| Compound | Symmetry | Case | Theory | Remark | Result |
|---|---|---|---|---|---|
| cubic Y2O3 | Ia-3 | Ge on Y's site next to interstitial H | HSE06 | some electrons of Ge_Y–H_i(-4) may be the host's own; some electrons of Ge_Y(-3) may be the host's own | binding energy of the complex for Ge_Y^{-3} + H_i^{-1} ⇌ (Ge_Y–H_i)^{-4} (isolated defects minus complex) -0.70 eV |
| beta-trisilicon tetranitride | - | Hf-vacancy pair (Hf_Si–V_Si) | HSE06 | Hf_Si–v_Si(0) can rearrange into a lower defect; the host may rearrange around Hf_Si–v_Si(0); Hf_Si–v_Si can rearrange into a lower defect; v_Si can rearrange into a lower defect | binding energy of the complex for Hf_Si^{0} + V_Si^{0} ⇌ (Hf_Si–V_Si)^{0} (isolated defects minus complex) 1.82 eV |
| monoclinic hafnium(IV) oxide | P21/c | Ba-N pair (Ba_Hf–N_O) | HSE06 | Ba_Hf–N_O(0) has rearranged away from the named sites; the host may rearrange around Ba_Hf–N_O(0); the host may rearrange around Ba_Hf(0) | binding energy of the complex for neutral pair from neutral constituents (isolated defects minus complex) 2.64 eV |
| cubic CaF2 (calcium difluoride) | Fm-3m | Na-vacancy pair (Na_Ca–V_Ca) | r2SCAN | Na_Ca–v_Ca(-3) may not be converged | binding energy of the complex for Na_Ca^{-1} + V_Ca^{-2} ⇌ (Na_Ca–V_Ca)^{-3} (isolated defects minus complex) -1.05 eV |